Formula & Space group & Case & Theory & Result \\
\hline
OsCa$_2$NaO$_6$ & P2$_1$/c & osmium-189 Mössbauer spectra & r2SCAN & quadrupole coupling (Os) 14.10 mm/s; field gradient Vzz (Os) 19.8 ×10²¹ V/m²; field gradient's asymmetry (Os) 0.32 \\
C15 Os$_2$Ce & - & osmium-189 Mössbauer spectra & r2SCAN & quadrupole coupling (Os) -19.75 mm/s; field gradient Vzz (Os) -27.7 ×10²¹ V/m²; field gradient's asymmetry (Os) 0.00 \\
Ga$_3$Os & P4$_2$/mnm & osmium-189 Mössbauer spectra & r2SCAN & quadrupole coupling (Os) -3.49 mm/s; field gradient Vzz (Os) -4.91 ×10²¹ V/m²; field gradient's asymmetry (Os) 0.10 \\
Os$_2$CuF$_{12}$ & P$\bar{1}$ & osmium-189 Mössbauer spectra & r2SCAN+rVV10 & quadrupole coupling (Os) -6.10 mm/s; field gradient Vzz (Os) -8.56 ×10²¹ V/m²; field gradient's asymmetry (Os) 0.83 \\
OsYRb$_2$O$_6$ & Fm$\bar{3}$m & osmium-189 Mössbauer spectra & r2SCAN & quadrupole coupling (Os) 0.89 mm/s; field gradient Vzz (Os) 1.26 ×10²¹ V/m²; field gradient's asymmetry (Os) 0.00 \\
LiOsO2F2 & P21/c & 189Os Mössbauer spectrum & r2SCAN & quadrupole coupling (Os) -15.34 mm/s; field gradient Vzz (Os) -21.5 ×10²¹ V/m²; field gradient's asymmetry (Os) 0.14 \\
OsK$_2$Cs$_3$O$_6$ & C2/m & osmium-189 Mössbauer spectra & r2SCAN & quadrupole coupling (Os) 16.75 mm/s; field gradient Vzz (Os) 23.5 ×10²¹ V/m²; field gradient's asymmetry (Os) 0.77 \\
RuLa$_2$Ba & R3m & ruthenium-99 Mössbauer spectra & r2SCAN & quadrupole coupling (Ru) -0.37 mm/s; field gradient Vzz (Ru) -4.75 ×10²¹ V/m²; field gradient's asymmetry (Ru) 0.00 \\
OsMg$_2$RaH$_8$ & P4$_2$/mmc & osmium-189 Mössbauer spectra & r2SCAN & quadrupole coupling (Os) -11.83 mm/s; field gradient Vzz (Os) -16.6 ×10²¹ V/m²; field gradient's asymmetry (Os) 0.00 \\
Ba2YOsO6 & Fm-3m & 189Os Mössbauer spectrum & r2SCAN & quadrupole coupling (Os) -0.11 mm/s; field gradient Vzz (Os) -0.153 ×10²¹ V/m²; field gradient's asymmetry (Os) 0.00 \\
RbBa2Os3O12 & R-3m & 189Os Mössbauer spectrum & r2SCAN & quadrupole coupling (Os) -12.53 mm/s; field gradient Vzz (Os) -17.6 ×10²¹ V/m²; field gradient's asymmetry (Os) 0.03 \\
OsScCaO$_6$ & P$\bar{3}$1c & osmium-189 Mössbauer spectra & r2SCAN & quadrupole coupling (Os) 5.65 mm/s; field gradient Vzz (Os) 7.93 ×10²¹ V/m²; field gradient's asymmetry (Os) 0.00 \\
OsKP & P4/nmm & osmium-189 Mössbauer spectra & r2SCAN+rVV10 & quadrupole coupling (Os) 17.69 mm/s; field gradient Vzz (Os) 24.8 ×10²¹ V/m²; field gradient's asymmetry (Os) 0.00 \\
OsNF$_3$ & Cmcm & osmium-189 Mössbauer spectra & r2SCAN+rVV10 & quadrupole coupling (Os) 17.48 mm/s; field gradient Vzz (Os) 24.5 ×10²¹ V/m²; field gradient's asymmetry (Os) 0.04 \\
OsHfAs & P$\bar{6}$2m & osmium-189 Mössbauer spectra & r2SCAN & quadrupole coupling (Os) 1.72 mm/s; field gradient Vzz (Os) 2.41 ×10²¹ V/m²; field gradient's asymmetry (Os) 0.76 \\